DFT results

When the complex formed by nitrogen replacing oxygen and a hydrogen interstitial in cubic Y₂O₃ [#206] (charge 0, C1 symmetry, atom: the defect's N, with 1 H and 4 Y as neighbours) is calculated with DFT-r2SCAN, the on-site force constant (stiffest axis, with all other atoms held) is 43.8 eV/Å², the on-site force constant (middle axis, with all other atoms held) is 14.6 eV/Å² and the on-site force constant (softest axis, with all other atoms held) is 8.77 eV/Å². We ran DFT-r2SCAN on Na on Ga's site in wurtzite GaN [P63mc] (charge 0, Cs but nearly C3v symmetry, atom: the defect's Na, with 4 N as neighbours) (remark: a nearby empty level may soften the modes too much) and found that its on-site force constant (stiffest axis, with all other atoms held) is 7.81 eV/Å², its on-site force constant (middle axis, with all other atoms held) is 6.83 eV/Å² and its on-site force constant (softest axis, with all other atoms held) is 6.64 eV/Å². When N on O's site next to P on Si's site in HfSiO4 [I41/amd] (charge 0, Cs symmetry, atom: the defect's N, with 1 P, 2 Hf and 2 O as neighbours) is calculated with DFT-r2SCAN, the on-site force constant (stiffest axis, with all other atoms held) is 58.9 eV/Å², the on-site force constant (middle axis, with all other atoms held) is 16.8 eV/Å² and the on-site force constant (softest axis, with all other atoms held) is 7.40 eV/Å². We ran DFT-r2SCAN on the complex formed by scandium replacing hafnium and silicon replacing hafnium in ZrHfO₄ [#7] (polar orthorhombic phase, Hf and Zr in alternate (001) planes, charge -1, C1 symmetry, atom: the defect's Si, with 4 O as neighbours) (remark: the structure may be metastable in r2SCAN) and found that its on-site force constant (stiffest axis, with all other atoms held) is 40.7 eV/Å², its on-site force constant (middle axis, with all other atoms held) is 36.4 eV/Å² and its on-site force constant (softest axis, with all other atoms held) is 26.0 eV/Å². We ran DFT-r2SCAN on the complex formed by phosphorus replacing silicon and phosphorus replacing silicon in zircon (ZrSiO₄) (charge 0, Cs symmetry, atom: the defect's P with the shorter distance to its nearest O, with 4 O as neighbours) (remark: the structure may be metastable in r2SCAN) and found that its on-site force constant (stiffest axis, with all other atoms held) is 72.6 eV/Å², its on-site force constant (middle axis, with all other atoms held) is 59.0 eV/Å² and its on-site force constant (softest axis, with all other atoms held) is 53.9 eV/Å². When the complex formed by a hydrogen interstitial and a hydrogen interstitial in bixbyite Sc₂O₃ (charge 0, C1 symmetry, atom: the other of the defect's two H, with 1 H and 3 Sc as neighbours) is calculated with DFT-r2SCAN (remark: the structure may be metastable in r2SCAN), the on-site force constant (stiffest axis, with all other atoms held) is 34.2 eV/Å², the on-site force constant (middle axis, with all other atoms held) is 3.76 eV/Å², the on-site force constant (softest axis, with all other atoms held) is 1.82 eV/Å² and the harmonic zero-point energy with H less that with D is 73 meV. When a vacancy of Be next to interstitial H in wurtzite BeO [P63mc] (charge 0, C1 symmetry, atom: the defect's H, with 1 O as neighbours) is calculated with DFT-r2SCAN (remark: a nearby empty level may soften the modes too much), the on-site force constant (stiffest axis, with all other atoms held) is 39.5 eV/Å², the on-site force constant (middle axis, with all other atoms held) is 3.74 eV/Å² and the on-site force constant (softest axis, with all other atoms held) is 2.45 eV/Å². When the complex formed by lanthanum replacing hafnium and nitrogen replacing oxygen in ferroelectric orthorhombic HfO₂ (charge +2, at a 3-fold site of O, C1 symmetry, atom: the defect's N, with 2 O, 2 Hf and 1 La as neighbours) is calculated with DFT-r2SCAN, the on-site force constant (stiffest axis, with all other atoms held) is 29.9 eV/Å², the on-site force constant (middle axis, with all other atoms held) is 21.5 eV/Å² and the on-site force constant (softest axis, with all other atoms held) is 11.2 eV/Å². We ran DFT-r2SCAN on the complex formed by carbon replacing aluminum and magnesium replacing aluminum in sapphire (Al₂O₃) (charge +3, C1 symmetry, atom: the defect's C, with 3 O as neighbours) (remark: the ground state's spin is unsure) and found that its on-site force constant (stiffest axis, with all other atoms held) is 70.0 eV/Å², its on-site force constant (middle axis, with all other atoms held) is 62.6 eV/Å² and its on-site force constant (softest axis, with all other atoms held) is 24.5 eV/Å².